- Nb3B4 (space group Immm), dilute Mg solute: r2SCAN solution energy of Mg on the Nb site 0.58 eV, heat of solution of magnesium on the niobium sublattice at the solubility limit 0.58 eV, misfit volume of substitutional magnesium on the niobium sublattice -0.2 Å³